Calculated properties

crystal	symmetry	case	functional	remark	total magnetic moment per atom [Bohr magnetons per atom]
V2Fe3Ni3	Pmmm	-	GAM	doubtful	0.45
Mn2V3AlS8	R-3m	-	HISS	-	0.29
CrAu6In	#123	magnetic ordering: ferromagnetic	rSCAN	-	0.55
Ce2CoRuSi2	#115	-	PBEsol	-	0.23
Co2FePd	#129	-	MS1	-	1.69
glaserite-type K3ErV2O8	#164	-	HSE06	-	0.21
wolframite-type NiMoO4	P2/c	spins parallel	HSE06	-	0.33
RbPrS2	#166	-0.75% (0001) biaxial strain	PBEsol	-	0.50